Simulation summary

crystal & system & functional & remark & result \\
\hline
reaction Al(CH3)(Cp)* → Al(Cp)* + CH3* on Al/Ru-terminated RuAl(110) & - & RPBE//rev-vdW-DF2 & an adsorbate's ring lies on the surface, and has nearly left its metal & forward barrier Ea,fwd, referenced to the adsorbed reactant 0.75 eV \\
reaction CoCp(CO)2* → Co(cyclo[CCHCHCHCH])(CO)2* + H* on Si-terminated CoSi2(111) precovered with 2.0 (Cp) per nm² & slab cell with a surface area of 1.49 nm² & RPBE//rev-vdW-DF2 & the layer rearranges into a higher form than its reference, and a lower one may exist; the search may have missed a lower arrangement of the layer; the reactant is unbound in this method, so this means little & forward barrier Ea,fwd, referenced to the adsorbed reactant 1.08 eV \\
SiH2Br* dissociation into SiHBr* + H* on ScSi(010) (Sc/Si termination, c < a < b setting) & - & r²SCAN+rVV10//rev-vdW-DF2 & the same calculation in rev-vdW-DF2 missed its lab check; a bond is so stretched that an adsorbate may be little more than its pieces; the saddle has no imaginary mode on a rigid slab; the top lies below the separated reactants or products & forward barrier Ea,fwd, referenced to the adsorbed reactant 0.64 eV \\
RhCl(CO)2* dissociation into RhCl(CO)* and CO* on Al-precovered Rh(111) (11.9 Al/nm²) & slab cell with a surface area of 1.01 nm² & RPBE//rev-vdW-DF2 & a bond is so stretched that an adsorbate may be little more than its pieces; an adsorbed state may be short-lived; it may split as it lands; the search may have missed a lower arrangement of the layer & forward barrier Ea,fwd, referenced to the adsorbed reactant 0.75 eV \\
HCOOH(ads) → CHOH(ads) + O(ads) on Me-amd-precovered (2.4 nm⁻²) Ru(10-15) & 1.69 nm² cell, Me-amd: N,N'-dimethylacetamidinate & r²SCAN+rVV10//rev-vdW-DF2 & the same calculation in rev-vdW-DF2 missed its lab check on clean surfaces' barriers & forward barrier Ea,fwd, referenced to the adsorbed reactant 0.53 eV; transition-state energy relative to the separately adsorbed products 1.55 eV \\
reaction AlCpI* → AlI* + (Cp)* on Al/Cu-terminated θ-CuAl2(101) & - & rev-vdW-DF2 & this method missed its lab check & forward barrier Ea,fwd, referenced to the adsorbed reactant 0.26 eV \\
elementary step AlH(acac)(ads) → AlH(ads) + acac(ads) on NiAl(100) with Al termination & acac: acetylacetonate & RPBE//rev-vdW-DF2 & - & forward barrier Ea,fwd, referenced to the adsorbed reactant 0.73 eV \\
reaction H2* → 2 H* on Al-terminated Al3Ta(110) precovered with 21.5 H per nm² & slab cell with a surface area of 1.4 nm² & optB88-vdW//rev-vdW-DF2 & the same calculation in rev-vdW-DF2 missed its lab check on clean surfaces' barriers; the barrier may be too high, as the path starts above the reactants' lowest state; the layer rearranges into a higher form than its reference, and a lower one may exist; the layer is metastable & forward barrier Ea,fwd, referenced to the adsorbed reactant 1.39 eV; transition-state energy referenced to the vapour-phase reactant 1.28 eV; change in transition-state energy from the clean surface, with both energies relative to the gas 0.32 eV \\
reaction Al(CH3)2Cl* → Al(CH3)Cl* + CH3* on Al-terminated γ-TiAl(110) precovered with 8.8 CH3 per nm² & slab cell with a surface area of 1.37 nm² & r²SCAN+rVV10//rev-vdW-DF2 & the same calculation in rev-vdW-DF2 missed its lab check on clean surfaces' barriers; the surface itself rearranges; the layer rearranges into a lower form than its reference; an adsorbed state may be short-lived; the layer has a lower arrangement that the search missed; the barrier may be too high, as the path starts above the reactants' lowest state; the saddle has no imaginary mode on a rigid slab; counts from the reactant's rearranged layer; the top may be too high, as its layer is in a higher form than the reactant's; the search may have missed a lower arrangement of the layer; may include a further rebuilding of the surface; the layer is metastable; DFT didn't follow the whole path; the slab's lower magnetic state isn't used & forward barrier Ea,fwd, referenced to the adsorbed reactant 0.41 eV \\
the reaction Sc(Me-amd)Cp2* → ScCp2* + Me-amd* on Al/Sc-terminated Al3Sc(111) precovered with 10.3 Sc per nm² & 2.03 nm² cell, Me-amd: N,N'-dimethylacetamidinate & rev-vdW-DF2 & this method missed its lab check on clean surfaces' barriers; the program warned about an electronic state; an adsorbate's ring lies on the surface, and has nearly left its metal; an adsorbed state may be short-lived; it may split as it lands; the barrier may be far too high, as the path may not begin at the reactant's lowest pose & forward barrier Ea,fwd, referenced to the adsorbed reactant 1.12 eV \\
splitting of chemisorbed CH3NCH2 into adsorbed CH2NCH2 and a hydrogen adatom on Al-terminated Ni2Al3(10-11) & - & rev-vdW-DF2 & this method missed its lab check & forward barrier Ea,fwd, referenced to the adsorbed reactant 0.77 eV; transition-state energy referenced to the vapour-phase reactant -1.76 eV \\
reaction AlH2(Me-amd)* → AlH(Me-amd)* + H* on Al/Cu-terminated η2-CuAl(001) (axes b < c < a) & Me-amd: N,N'-dimethylacetamidinate & RPBE//rev-vdW-DF2 & the barrier may be too low, as DFT didn't follow the whole path & forward barrier Ea,fwd, referenced to the adsorbed reactant 0.55 eV; transition-state energy referenced to the vapour-phase reactant -0.22 eV \\
MoO2Br2(a) → MoO2Br(a) + Br(a) on the Mo(321) surface with a preadsorbed oxygen density of 10.8 atoms/nm² & slab cell with a surface area of 1.11 nm² & r²SCAN+rVV10//rev-vdW-DF2 & the same calculation in rev-vdW-DF2 missed its lab check on clean surfaces' barriers; the layer rearranges into a higher form than its reference, and a lower one may exist & forward barrier Ea,fwd, referenced to the adsorbed reactant 0.63 eV; transition-state energy referenced to the vapour-phase reactant -3.34 eV \\
the reaction IrO(CH2CHCH2)* → IrO* + CH2CHCH2* on Ir(100) & - & optB88-vdW//rev-vdW-DF2 & the same calculation in rev-vdW-DF2 missed its lab check; DFT didn't follow the whole path & forward barrier Ea,fwd, referenced to the adsorbed reactant 0.96 eV \\
AlH3(ads) → AlH2(ads) + H(ads) on Al-terminated D023-ZrAl3(110) & - & RPBE//rev-vdW-DF2 & - & forward barrier Ea,fwd, referenced to the adsorbed reactant 0.35 eV; transition-state energy referenced to the vapour-phase reactant -1.48 eV \\
dissociation of adsorbed SiH2I2 into adsorbed SiHI2 and H on the I-covered, Si-terminated Mo3Si(110) surface (5.9 I nm⁻²) & slab cell with a surface area of 1.35 nm² & optB88-vdW//rev-vdW-DF2 & the same calculation in rev-vdW-DF2 missed its lab check on clean surfaces' barriers; the layer rearranges into a higher form than its reference, and a lower one may exist & forward barrier Ea,fwd, referenced to the adsorbed reactant 1.20 eV; transition-state energy relative to the separately adsorbed products 0.31 eV \\